crystal	symmetry	case	method	result
Ta4N5	I4/m	interstitial cadmium (Cd_i) diffusion	DFT (r2SCAN)	Bader charge on Cd at the saddle point 1.14 e; local magnetic moment on Cd in the transition state 0 Bohr magnetons; saddle-point relaxation volume 19.6 Å³; minimum Cd-N distance at the transition state 2.18 angstrom
RhSi	Pnma	Cd migration by the interstitial mechanism, axes b < a < c	DFT (r2SCAN)	Bader charge of Cd in the lowest-energy configuration 0.42 e; local magnetic moment on Cd in the most stable configuration 0 Bohr magnetons; relaxation volume in the lowest-energy state 26.7 Å³; closest Cd-Si contact in the lowest-energy structure 2.55 angstrom; closest Cd-Rh contact in the lowest-energy structure 2.66 angstrom
Cd adatom on free-standing 1H-WSe2 monolayer with a WSe_6 vacancy, one W removed with all six nearest Se	-	adsorbed state, relaxed	r²SCAN+rVV10	QTAIM charge of Cd 0.09 e; Hirshfeld spin moment of Cd 0.04 Bohr magnetons; total magnetic moment 2 Bohr magnetons; shortest Cd-W distance 3.09 angstrom
VN	P-6m2	interstitial cadmium (Cd_i) diffusion	DFT (r2SCAN)	Bader charge of Cd in the lowest-energy configuration 0.62 e; local magnetic moment on Cd in the most stable configuration 0 Bohr magnetons; relaxation volume in the lowest-energy state 28.1 Å³; closest Cd-N contact in the lowest-energy structure 2.07 angstrom; closest Cd-V contact in the lowest-energy structure 2.17 angstrom
MoN	Pnma	substitutional cadmium on the molybdenum site	DFT (r2SCAN)	q_Bader(Cd) 1.05 e; Cd site moment, m(Cd) 0 Bohr magnetons; V_rel 5.0 Å³; minimum Cd-N distance 2.25 angstrom; minimum Cd-Mo distance 2.80 angstrom
InP	-	defect pair of a phosphorus-on-indium antisite and substitutional cadmium on the indium site, charge -1, atom: Cd with 4 P at 2.53 to 2.63 Å, part of the defect	DFT (r2SCAN)	ground-state Bader charge of Cd 0.61 e
AuAl2	Fm-3m	substitutional cadmium on the aluminum site	DFT (r2SCAN)	q_Bader(Cd) 0.27 e; Cd site moment, m(Cd) 0 Bohr magnetons; V_rel 7.1 Å³; minimum Cd-Au distance 2.73 angstrom; minimum Cd-Al distance 3.01 angstrom